Simulation summary

Formula  Symmetry  Method  Remark  ΔHf [eV atom⁻¹]
ordered Ba0.8Sr0.2Zn  P4/mmm  MS1  doubtful: it includes the strain energy of another functional's geometry  -0.13
ordered Zr0.25Ti0.75Pd3  P-3m1  SevenNet-l3i5 (machine-learned potential)  -  -0.69
RhCo3Pt2  P-3m1  DFT (PBEsol)  -  0.02
ScZr4Cu  P4/mmm  r2SCAN+SOC  doubtful: it includes the strain energy of another functional's geometry  -0.04